Calculated properties

NiTa7 [P4/mmm], keeping the TiTa7 lattice
functional: r²SCAN+rVV10
calculated energy band gap: 0.00 eV

chalcopyrite InLiTe2 [I-42d], +0.8% equibiaxial strain in (110)
functional: HSE06
calculated energy band gap: 2.24 eV
lab value: unstrained InLiTe2 (chalcopyrite, I-42d): band gap 1.46 eV

TiNi4Ga [Cmmm], on the lattice of ScNi4Ga
functional: BEEF-vdW
calculated energy band gap: 0.00 eV

BaMgSe4Sn [P4/nbm]
functional: RS-DDH
calculated energy band gap: 3.12 eV

ordered In0.8Ga0.2P [I-4], -1.5% uniaxial deformation along [100]
functional: HSE06
calculated energy band gap: 1.55 eV
lab value: unstrained In0.8Ga0.2P (alloy, F-43m): band gap 1.54 eV (single crystal, 300 K, direct, absorption)

Cu2Si [Fm-3m], keeping the Cu2Ge lattice
functional: r²SCAN-L
calculated energy band gap: 0.00 eV

BeO [P4_2/mnm], -1% uniaxial deformation along [001]
functional: r²SCAN0
calculated energy band gap: 10.42 eV
lab value: unstrained BeO (P63mc): band gap 10.5 eV

Ga6AlSb7 [I-4m2]
functional: HSE06
calculated energy band gap: 0.87 eV

AsSCl [P3m1], on the lattice of SbSCl
functional: HSE06+D3(BJ)
calculated energy band gap: 1.72 eV

PtSeTe [P2_1/m]
functional: HSE06
calculated energy band gap: 0.00 eV

Be2Hg2MgS5 [Imm2]
functional: HSE06
calculated energy band gap: 1.79 eV

AgCuSb2 [Amm2]
functional: HISS+SOC
calculated energy band gap: 0.00 eV

MgAu2O4 [I41/a]
functional: HSE06
calculated energy band gap: 2.96 eV

infinite-layer SrCuO2 [P4/mmm], +1.6% biaxial strain in the (001) plane
functional: LAK
calculated energy band gap: 0.00 eV
lab value: unstrained SrCuO2 (phase not stated): optical gap 1.8 eV (charge-transfer gap)

LaSeSiY [R3m]
functional: HISS
calculated energy band gap: 0.00 eV

rock-salt InN [Fm-3m]
functional: v2-sregTM
calculated energy band gap: 0.18 eV
lab value: InN (wurtzite, P63mc): band gap 0.69 eV (298 K)